| Formula | Space group | Method | Remark | Formation energy [eV per atom] | measured |
|---|---|---|---|---|---|
| Ni2Ge | P63/mmc | SCAN | doubtful: it includes the strain energy of another functional's geometry | -0.3 | Ni2Ge (Pnma): formation enthalpy = -110.1 kJ/mol |
| indium gallium yttrium nitride (InGa₄YN₆) | Cm, #8 | PET-OMAD-S (machine-learned potential) | - | -0.6 | - |
| PtNiGe | I-4m2 | SevenNet-l3i5 (machine-learned potential) | - | -0.3 | - |
| BaS | F-43m | DFT-PBEsol | - | -1.9 | BaS (NaCl type (B1), Fm-3m): formation enthalpy = -440 kJ/mol (298 K) |